{"compound": "isolated Rb⁰–Rb⁰ atom pair", "system": "lowest state found, E(AB) − E(A) − E(B)", "method": "scalar-relativistic PBE0", "remark": "not checked against measurements", "interatomic potential energy U(r) at r = 3.5 Å [eV]": -0.238}
{"compound": "chromium–iridium neutral-atom pair in isolation", "system": "lowest state found, E(AB) − E(A) − E(B)", "method": "scalar-relativistic LDA", "remark": "not checked against measurements", "interatomic potential energy U(r) at r = 0.7 Å [eV]": 695.0, "interatomic potential energy U(r) at r = 0.8 Å [eV]": 390.5, "interatomic potential energy U(r) at r = 0.9 Å [eV]": 225.2}
{"compound": "arsenic–xenon neutral-atom pair in isolation", "system": "lowest state found, E(AB) − E(A) − E(B)", "method": "scalar-relativistic PBE0", "remark": "not checked against measurements", "interatomic potential energy U(r) at r = 3.5 Å [eV]": 0.080, "interatomic potential energy U(r) at r = 3.75 Å [eV]": 0.029}
{"compound": "osmium–lead neutral-atom pair in isolation", "system": "lowest state found, E(AB) − E(A) − E(B)", "method": "scalar-relativistic LDA", "remark": "not checked against measurements; lacks spin-orbit coupling, which matters here", "interatomic potential energy U(r) at r = 1.2 Å [eV]": 146.2, "interatomic potential energy U(r) at r = 1.3 Å [eV]": 93.95, "interatomic potential energy U(r) at r = 1.4 Å [eV]": 60.11, "interatomic potential energy U(r) at r = 1.5 Å [eV]": 38.12, "interatomic potential energy U(r) at r = 1.6 Å [eV]": 23.86, "interatomic potential energy U(r) at r = 1.8 Å [eV]": 7.186}
{"compound": "iron–ruthenium neutral-atom pair in isolation", "system": "lowest state found, E(AB) − E(A) − E(B)", "method": "scalar-relativistic MP2", "remark": "not checked against measurements; less sure, as one determinant describes the pair poorly; far from CCSD(T), as second order isn't enough", "interatomic potential energy U(r) at r = 1.6 Å [eV]": -1.631}
{"compound": "an isolated pair of neutral Lu and Hf atoms", "system": "lowest electronic state found, relative to the separate atoms", "method": "scalar-relativistic LDA", "remark": "not checked against measurements", "interatomic potential energy U(r) at r = 0.4 Å [eV]": 9714.8, "interatomic potential energy U(r) at r = 0.45 Å [eV]": 6725.7, "interatomic potential energy U(r) at r = 0.5 Å [eV]": 4764.1, "interatomic potential energy U(r) at r = 0.6 Å [eV]": 2440.4, "interatomic potential energy U(r) at r = 0.7 Å [eV]": 1303.6, "interatomic potential energy U(r) at r = 0.8 Å [eV]": 732.2}
{"compound": "manganese–gallium neutral-atom pair in isolation", "system": "lowest state found, E(AB) − E(A) − E(B)", "method": "scalar-relativistic MP2", "remark": "not checked against measurements", "interatomic potential energy U(r) at r = 1.3 Å [eV]": 23.56, "interatomic potential energy U(r) at r = 1.4 Å [eV]": 17.29, "interatomic potential energy U(r) at r = 1.5 Å [eV]": 11.55, "interatomic potential energy U(r) at r = 1.6 Å [eV]": 7.783, "interatomic potential energy U(r) at r = 1.8 Å [eV]": 3.637, "interatomic potential energy U(r) at r = 2 Å [eV]": 1.834}
{"compound": "copper–selenium neutral-atom pair in isolation", "system": "lowest state found, E(AB) − E(A) − E(B)", "method": "scalar-relativistic Hartree-Fock", "remark": "not checked against measurements", "interatomic potential energy U(r) at r = 2 Å [eV]": -0.447}
{"compound": "titanium–iridium neutral-atom pair in isolation", "system": "lowest state found, E(AB) − E(A) − E(B)", "method": "scalar-relativistic PBE0", "remark": "not checked against measurements", "interatomic potential energy U(r) at r = 0.7 Å [eV]": 678.2, "interatomic potential energy U(r) at r = 0.8 Å [eV]": 385.4, "interatomic potential energy U(r) at r = 0.9 Å [eV]": 223.8}
{"compound": "an isolated pair of neutral Fe and Re atoms", "system": "lowest electronic state found, relative to the separate atoms", "method": "scalar-relativistic PBE0", "remark": "not checked against measurements; lacks spin-orbit coupling, which matters here", "interatomic potential energy U(r) at r = 1.6 Å [eV]": 3.882, "interatomic potential energy U(r) at r = 1.8 Å [eV]": 1.505, "interatomic potential energy U(r) at r = 2 Å [eV]": -0.259}
{"compound": "neon–osmium neutral-atom pair in isolation", "system": "lowest state found, E(AB) − E(A) − E(B)", "method": "scalar-relativistic MP2", "remark": "not checked against measurements", "interatomic potential energy U(r) at r = 0.25 Å [eV]": 7265.7, "interatomic potential energy U(r) at r = 0.3 Å [eV]": 4649.9, "interatomic potential energy U(r) at r = 0.6 Å [eV]": 603.4, "interatomic potential energy U(r) at r = 0.7 Å [eV]": 341.8, "interatomic potential energy U(r) at r = 0.8 Å [eV]": 204.5}
{"compound": "chromium–tellurium neutral-atom pair in isolation", "system": "lowest state found, E(AB) − E(A) − E(B)", "method": "scalar-relativistic LDA", "remark": "not checked against measurements", "interatomic potential energy U(r) at r = 2.2 Å [eV]": -2.968}